## NiBi2 in C2/m, +2.4% uniaxial strain along [001]
HSE06 hybrid DFT results
remark: without LO-TO splitting
highest-frequency Γ mode without LO–TO splitting: 210 cm⁻¹

## SnIn4GeS2 in I-4
DFT (PBEsol) results
V/N: 29 A^3/atom

## CdCu2GeSe3Te in Cm
MACE-MPA-0 (machine-learned potential) results
polycrystalline shear modulus in the Voigt-Reuss-Hill approximation: 17.49 GPa
E_VRH: 46.86 GPa
Hill-averaged Poisson ratio: 0.340
polycrystalline P-wave velocity: 3.607 km/s
transverse acoustic velocity vT in polycrystalline form: 1.777 km/s
Debye temperature from elastic constants: 202.2 K

## WNi3In2 in P4/mmm, on the lattice of WNi3Mg2
WC+SOC results
average DOS within approximately ±0.2 eV of the Fermi level: 0.652 states/eV per atom